Calculated properties

| Compound | Symmetry | System | Theory | Remark | Result |
|---|---|---|---|---|---|
| Ni2FeMn3(110) surface | P4/mmm | slab thickness = 8.1 Å | MEAM (force field) | - | surface energy 1.27 J/m2 |
| Ta2Ru | P-3m1 | - | r²SCAN+SOC | - | density of states within about 0.4 eV of the Fermi level 0.429 states/eV per atom |
| Na2H6PtO6 | P-3 | sheet, 2 layers | HSE06+D3 | - | electron affinity 1.08 eV |
| Hf4Zr2GaBi2 | Amm2 | - | LAK | - | density of states within about 0.4 eV of the Fermi level 0.361 states/eV per atom |
| Mn2LaSiN | Cmcm | - | N12 | not the ground state | density of states within about 0.2 eV of the Fermi level 0.736 states/eV per atom; spin polarisation near the Fermi level -20.80 %; largest spin moment on one atom 1.205 μB |
| SnW2S4Se2 | - | Cl at the Se position (Cl_Se) (next to 1 Sn and 2 W) in a sheet, x_Cl = 16.7% | SCAN | doubtful | work function 5.07 eV |
| fergusonite lanthanum niobate | C2/c | Sr at the La position (Sr_La), 1/4 substitution | GGA-PBEsol | - | net spin moment of the cell 0.959 μB; largest spin moment on one atom 0.063 μB |
| AlRhCa2(11-20) surface | R3m | slab thickness = 4.2 Å | GGA-PBEsol | - | work function 2.80 eV |
| AuNaC2(110) surface | P4/mmm | slab thickness = 10.5 Å | r²SCAN | - | ionization energy 5.58 eV |
| CaPdCuZn | R3m | - | r²SCAN | - | density of states within about 0.4 eV of the Fermi level 0.394 states/eV per atom |
| RuTaLiSi | F-43m | neutral Si vacancy (V_Si), 32 atoms per supercell | r²SCAN | - | mean outward shift of the defect site's first shell of neighbours 0.008 Å; largest shift of a host atom 0.052 Å |
| Al4Rh3 | R-3m | - | SevenNet-l3i5 (machine-learned potential) | - | volume 15.0 Å³/atom |
| VNi2Zn | Cmmm | - | PET-OMat-S (machine-learned potential) | - | shear modulus (Hill average) 75.66 GPa; Young's modulus (Hill average) 197.4 GPa; elastic constant C11 281.4 GPa; elastic constant C12 91.91 GPa; elastic constant C13 132.9 GPa; elastic constant C33 237.6 GPa |
| La6As2S | C2/m | - | r²SCAN | - | energy of formation -1.27 eV/atom |
| Cd5ZnS4Se2 | Cm | - | HSE | - | computed widest gap near the Fermi level 1.942 eV; computed gap between filled and empty levels 1.942 eV |
| In2AgPo3At | P1 | - | HSE | - | computed widest gap near the Fermi level 0.386 eV; computed gap between filled and empty levels 0.386 eV |